Task: estimate the r²SCAN result for Y5O4(SeO3)2Br3 (space group C2/m, No. 12).
Answer: electron mass parallel to the b-axis 0.84 m_e, electron m* at 3° relative to the a–b plane normal 1.8 m_e and electron mass 3° off the a-axis 19 m_e

Q: What does r²SCAN+rVV10 give for C13H19N5O3 (space group P-1)?
A: The electron effective mass m* along a direction tilted 16° from the reciprocal axis a* is 4.0 m_e, the conduction-band effective mass at 21° from [11−1] is 20 m_e and the m_e* at 16° from c is 44 m_e.

Task: estimate the r²SCAN+rVV10 result for C16H18NO3P (space group P-1, No. 2).
Answer: electron mass 14° off the a-axis 4.0 m_e and conduction-band effective mass 16° off the ac-plane normal 11 m_e

Task: estimate the r²SCAN result for Nd3CoGaS7 (space group P63).
Answer: effective electron mass in the c direction 3.6 m_e

Task: estimate the r²SCAN result for Na2TiSiS5 (space group Cmc21).
Answer: electron effective mass m_e* along the a direction 0.79 m_e and effective electron mass in the c direction 6.8 m_e

Q: What does r²SCAN+rVV10 give for C5H5CoN7O2 (space group P21/c, No. 14)?
A: The effective electron mass in the c direction is 3.2 m_e, the effective mass of electrons normal to the (100) plane is 33 m_e and the electron mass parallel to the b-axis is 43 m_e.

Task: estimate the r²SCAN+rVV10 result for Na2CaGeCl6 (space group R3, No. 146).
Answer: m_n* parallel to the (001) plane 3.0 m_e and effective electron mass in the c direction 1.8 m_e

Q: What does r²SCAN+rVV10 give for LiAg2AsBr6 (space group R3)?
A: The m_n* parallel to the (001) plane is 1.3 m_e and the effective electron mass in the c direction is 3.0 m_e.

Task: estimate the r²SCAN result for CaAl12Si4O27 (space group P-3, No. 147).
Answer: m_n* parallel to the (001) plane 0.45 m_e and effective electron mass in the c direction 0.51 m_e

Task: estimate the r²SCAN+rVV10 result for AgAlSe2 (space group P42/m).
Answer: m_n* parallel to the (001) plane 0.73 m_e and effective electron mass in the c direction 0.48 m_e

Task: estimate the r²SCAN result for Cu2GaAlSe2S2 (space group C2).
Answer: electron effective mass m* along a direction tilted 19° from the reciprocal axis a* 0.18 m_e, electron mass parallel to the b-axis 0.19 m_e and m_e* at 19° from c 0.20 m_e

Task: estimate the r²SCAN+rVV10 result for C13H22N2O2 (space group P-1).
Answer: effective mass of electrons at an angle of 14° to the crystallographic b axis 1.4 m_e and electron effective mass m* along a direction tilted 15° from the reciprocal axis a* 6.6 m_e

Q: What does r²SCAN+rVV10 give for C8H5BrN4 (space group P21/c)?
A: The electron mass 10° off the a-axis is 3.5 m_e, the electron m* at 10° relative to the a–b plane normal is 11 m_e and the electron mass parallel to the b-axis is 16 m_e.

Task: estimate the r²SCAN result for Mg2MnNpO8 (space group Cmmm, No. 65).
Answer: electron effective mass m_e* along the a direction 3.2 m_e, electron mass parallel to the b-axis 4.3 m_e and effective electron mass in the c direction 8.2 m_e

Q: What does r²SCAN+U give for inverse weberite MnGaF5·2H2O?
A: The electron effective mass m_e* along the a direction is 0.51 m_e, the electron mass parallel to the b-axis is 0.55 m_e and the effective electron mass in the c direction is 0.57 m_e.

Task: estimate the r²SCAN+U+rVV10 result for NiTc2O8 (space group P-3m1).
Answer: m_n* parallel to the (001) plane 5.8 m_e and effective electron mass in the c direction 3.8 m_e